indium zinc rhodium oxide (InZnRhO4) (space group Imma) was studied in DFT-PBEsol, where its transverse speed of sound in a polycrystal equals 2.752 km/s and its elastic Debye temperature equals 405.4 K. the Co-Ni-Ir compound CoNiIr4 (space group P4/mmm) was studied in DFT-PBEsol, where its transverse speed of sound in a polycrystal equals 3.157 km/s and its elastic Debye temperature equals 445.3 K. strontium yttrium gold selenide (SrYAuSe3) (space group Cmcm) was studied in DFT-PBEsol, where its transverse speed of sound in a polycrystal equals 1.589 km/s and its elastic Debye temperature equals 183.3 K. ZnB2O4 (space group C2/c) was studied in PBEsol+U, where its transverse speed of sound in a polycrystal equals 4.274 km/s and its elastic Debye temperature equals 720.7 K. Within DFT-PBEsol, potassium rubidium thallium sulfide (KRb3Tl4S4) (space group P3m1) is found to have a transverse speed of sound in a polycrystal of 1.248 km/s and an elastic Debye temperature of 129.7 K. Within PET-OMat-S (machine-learned potential), the Nb-Rh-Co-Ni compound NbRhCoNi3 (space group R3m) (remark: not the ground state) is found to have a transverse speed of sound in a polycrystal of 3.252 km/s and an elastic Debye temperature of 467.5 K. Within DFT-PBEsol, strontium iron niobium oxide (Sr3FeNb2O9) (space group P-3m1) is found to have a transverse speed of sound in a polycrystal of 3.702 km/s and an elastic Debye temperature of 527.9 K. Within DFT-PBEsol, magnesium cadmium arsenide (MgCdAs4) (space group F222) (1/1 superlattice) is found to have a transverse speed of sound in a polycrystal of 1.879 km/s and an elastic Debye temperature of 216.7 K. Within PET-MAD-S 1.6+D3(BJ) (machine-learned potential), Hg3ZnSeSTe2 (space group Amm2) is found to have a transverse speed of sound in a polycrystal of 1.474 km/s and an elastic Debye temperature of 160.3 K. Hg4MgZnSeTe5 (space group Cm) was studied in DFT-PBEsol, where its transverse speed of sound in a polycrystal equals 1.460 km/s and its elastic Debye temperature equals 153.8 K. the Mn-Ag compound MnAg8 (space group I4/mmm) was studied in DFT-PBEsol (remark: not the ground state), where its transverse speed of sound in a polycrystal equals 1.801 km/s and its elastic Debye temperature equals 237.6 K. In2AlP2As (space group Cm) was studied in SevenNet-l3i5+D3(BJ) (machine-learned potential), where its transverse speed of sound in a polycrystal equals 2.672 km/s and its elastic Debye temperature equals 305.0 K. Al5N3PAs (space group Imm2) was studied in DFT-PBEsol, where its transverse speed of sound in a polycrystal equals 4.244 km/s and its elastic Debye temperature equals 585.1 K. Within SG4, Li2ZnBrCl3 (space group Cm) is found to have a transverse speed of sound in a polycrystal of 1.574 km/s and an elastic Debye temperature of 181.3 K. Sr5CaAs4P2 (space group Amm2) was studied in DFT-PBEsol, where its transverse speed of sound in a polycrystal equals 2.578 km/s and its elastic Debye temperature equals 279.8 K. Within DFT-PBEsol, strontium scandium indium oxide (Sr2Sc3InO8) (space group Cm) is found to have a transverse speed of sound in a polycrystal of 3.835 km/s and an elastic Debye temperature of 546.7 K.